a-InGaZnO4 model prepared by cooling at 3 K/ps, In atom (bonded to 5 O at 2.07 to 2.27 Å), defect-free, quenched sample 1
functional: r²SCAN
remark: such values missed their lab check, which had only other elements; a learned potential made the glass
quadrupole coupling constant C_Q of ¹¹⁵In: 95 MHz
η (EFG): 0.59